Calculated properties

According to DFT (LDA), LiCa2LaTi4O12 in I4/mmm has a mean atomic volume of 11.1 Å³ per atom. At the DFT (r2SCAN) level, ordered Ge0.75Si0.25 in P-6m2 shows a mean atomic volume of 22.1 Å³ per atom.